Simulation summary

Crystal & Space group & System & Theory & Remark & Result \\
\hline
trigonal Y$_3$PtPd$_2$Sn$_3$ & #157 & - & r²SCAN+SOC & - & average DOS within approximately ±0.4 eV of the Fermi level 0.347 states/eV per atom \\
hexagonal CoPd & #187 & Ni incorporated on the Pd sublattice (site 1 of 2), 25% Ni-doped & DFT-r2SCAN & - & average DOS within approximately ±0.4 eV of the Fermi level 0.901 states/eV per atom; electron spin polarization in an energy window around E$_F$ -69.66 %; M$_{tot}$ per cell 9.411 μ_B; highest spin moment of any atom 2.184 μ_B \\
HfZr2Zn3 & P4/mmm & - & DFT-r2SCAN & - & average DOS within approximately ±0.4 eV of the Fermi level 0.407 states/eV per atom \\
orthorhombic Ca$_2$Ni & #62 & - & DFT-r2SCAN & - & average DOS within approximately ±0.4 eV of the Fermi level 0.782 states/eV per atom \\
ZrCrB & P4/nmm & - & DFT-r2SCAN & - & average DOS within approximately ±0.4 eV of the Fermi level 0.593 states/eV per atom \\
tetragonal Ta$_2$MoMn & #123 & - & DFT-PBEsol & - & average DOS within approximately ±0.4 eV of the Fermi level 0.634 states/eV per atom \\
cubic HfRuFeGa & #216 & neutral Fe antisite on the Ru site, 32-site supercell & DFT-PBEsol & - & average DOS within approximately ±0.4 eV of the Fermi level 0.967 states/eV per atom; electron spin polarization in an energy window around E$_F$ -52.00 %; M$_{tot}$ per cell 6.745 μ_B; highest spin moment of any atom 1.223 μ_B \\
Be4B & P4/nmm & Zn substituting for Be (11-fold site), 2.5% Zn & HSEsol & - & average DOS within approximately ±0.4 eV of the Fermi level 0.074 states/eV per atom \\
triclinic S₂Se₂VW & P1 & neutral vacant vanadium site (next to 1 S and 5 Se), 24-atom supercell & r²SCAN+SOC & - & average DOS within approximately ±0.4 eV of the Fermi level 0.357 states/eV per atom \\
trigonal Hf$_5$S$_3$Se$_5$Te$_2$ & #156 & Br incorporated on the Se sublattice (site 2 of 5), sublattice concentration 1/15 & HSE06+D3(BJ) & - & average DOS within approximately ±0.4 eV of the Fermi level 0.180 states/eV per atom \\
trigonal Sn$_3$Ge$_7$Si$_2$ & #156 & neutral Ge antisite on the Sn site (next to 1 Si and 3 Sn), 36-site supercell & DFT-HSE06 & doubtful & average DOS within approximately ±0.4 eV of the Fermi level 0.064 states/eV per atom \\
trigonal Pd$_2$P & #157 & neutral vacancy on the P sublattice (site 2 of 2), 27-site supercell & rMS-RPBEl & - & average DOS within approximately ±0.4 eV of the Fermi level 0.341 states/eV per atom \\
MnCu2O5 & C2/m & - & DFT-r2SCAN & - & average DOS within approximately ±0.4 eV of the Fermi level 0.510 states/eV per atom \\
hexagonal InAl$_2$C & #194 & Zn incorporated on the In sublattice, sublattice concentration 1/8 & r²SCAN+rVV10+SOC & - & average DOS within approximately ±0.4 eV of the Fermi level 0.169 states/eV per atom \\
Pt2CuAl & Pmmm & neutral Al vacancy, 32-atom cell & DFT-r2SCAN & - & average DOS within approximately ±0.4 eV of the Fermi level 0.299 states/eV per atom \\
tetragonal Ca$_3$Pt$_4$Ga$_4$ & #121 & neutral vacancy on the Ca sublattice (site 1 of 2), 33-site supercell & DFT-r2SCAN & - & average DOS within approximately ±0.4 eV of the Fermi level 0.370 states/eV per atom \\